Simulation summary

Within r²SCAN, monoclinic NaBe2BO3F2 [C2, no. 5] (remark: has imaginary modes) is found to have an ion-clamped dielectric constant of 2.13, a real part of the refractive index of 1.46, a birefringence of 0.088, a reflectivity below the band gap of 0.035, an electronic polarizability of 6.15 Å³ per formula unit and a frequency of the highest polar LO mode of 1426 cm⁻¹.

ε-InSe [P-6m2, no. 187] was studied in r2SCAN and r2SCAN+rVV10 (remark: signs depend on the cell's orientation), where its ionic Pockels tensor component r22^ion equals 0.28 pm/V.

Within HSE06+SOC, hole carriers in triclinic C6H6CdN4O4 [P-1, no. 2] (remark: The holes are so heavy that they may hop rather than move in bands, which the calculation assumes) is found to have a 300 K Seebeck coefficient when doped to 1e+18 carriers per cubic centimeter of 691 uV/K, a 300 K Seebeck coefficient when doped to 1e+19 carriers per cubic centimeter of 492 uV/K, a 300 K Seebeck coefficient when doped to 1e+20 carriers per cubic centimeter of 294 uV/K and a 300 K Seebeck coefficient when doped to 1e+21 carriers per cubic centimeter of 93 uV/K.

Within r²SCAN, tau-AlMn is found to have an rms vibrational amplitude of manganese in the c direction at 298 K of 0.071 angstrom, an rms displacement of Mn perpendicular to c at 298 K of 0.067 angstrom, an rms vibrational amplitude of aluminum in the c direction at 298 K of 0.074 angstrom and an rms displacement of Al perpendicular to c at 298 K of 0.069 angstrom.

NaLa2RuO6 [P21/c] was studied in r²SCAN, where its magnetic moment equals 0.00 Bohr magnetons per atom.

rhombohedral Fe3V2Ge2 [R3m, no. 160] (absolute temperature 600 K) was studied in r²SCAN, where its phononic part of the thermal conductivity for heat flow along the crystallographic a axis equals 9.3 W m-1 K-1, its lattice thermal conductivity κl in the b direction equals 9.3 W m-1 K-1 and its κph ∥ c equals 8.2 W m-1 K-1.

triclinic VSrF6 [P-1, no. 2] was studied in r2SCAN+U, where its magnetic moment equals 0.12 Bohr magnetons per atom.

Within r²SCAN, rhombohedral InScBi2O6 [R3, no. 146] is found to have a theoretical band gap of the nonpolar reference structure of 3.17 eV.

Within r2SCAN+rVV10, rhombohedral In2Zn2S5 [R3m, no. 160] (absolute temperature 300 K) is found to have a cubic force at classical thermal amplitudes (% of harmonic) of 20, a percentage contribution of four-phonon processes to the scattering of heat-carrying phonons of 14 and a tunnelling contribution as a percentage of thermal conductivity of 4.

FeSb2F8 [P-1] was studied in r2SCAN+U+rVV10, where its E_f equals -2.48 eV atom⁻¹.

Within r²SCAN, orthorhombic Ga2CaSe2S2 [Cccm, no. 66] (absolute temperature 300 K) is found to have a cutoff frequency for 50% of the phonon heat transport in 100 nm grains of 63 cm⁻¹ and a cutoff frequency for 90% of the phonon heat transport in 100 nm grains of 257 cm⁻¹.

monoclinic MgCu2SiTe3S [Cm, no. 8] was studied in r2SCAN+rVV10 and r2SCAN, where its phonon frequency ω of the mode with the highest Raman intensity equals 231 cm⁻¹, its area % of the strongest Raman peak equals 30, its differential Raman cross section per unit volume of the strongest line equals 5800 ×10⁻⁹ per cm per sr, its Raman efficiency (total) equals 19000 ×10⁻⁹ per cm per sr and its average ion-clamped dielectric constant equals 8.49.